Q: What does r2SCAN+rVV10 give for In3Te4 in R-3m, No. 166?
A: The net moment is 0.00 μB per atom.

Task: estimate the GGA-PBEsol result for Mn4P4V in I4/m, No. 87.
Answer: net moment 0.00 μB per atom